PtSr$_2$Se (R$\bar{3}$m), at the lattice parameters of Ba$_2$PtSe by HSE06 -> calculated band gap 1.80 eV
zircon-type lutetium arsenate, under an applied pressure of 6 GPa by MGGAC -> calculated band gap 5.25 eV
ZrHfCN (Pmm2) by r2SCAN -> calculated band gap 0.00 eV
TiNbIn (I4mm), on the lattice of HfNbIn by PBEsol -> calculated band gap 0.00 eV
GeSi$_2$ (P3m1) by LDA -> calculated band gap 0.38 eV
CoNi3Ga4Ge4 (I-42m), -3.6% uniaxial strain along [110] by HSE06 -> calculated band gap 0.00 eV
scandium monoselenide (F$\bar{4}$3m) by vdW-DF-cx -> calculated band gap 0.00 eV
B$_2$NP (Pmn2$_1$) by HSE06 -> calculated band gap 1.22 eV
AuIr$_2$Mg$_6$ (P$\bar{3}$m1) by HSEsol -> calculated band gap 0.00 eV
PtMnO$_3$ (R$\bar{3}$) by r2SCAN -> calculated band gap 1.26 eV
ZnBeSTe (R3m), -0.8% uniaxial strain parallel to [0001] by HSE06 -> calculated band gap 1.82 eV
NaIrS2 (R3m) by mBJ -> calculated band gap 1.86 eV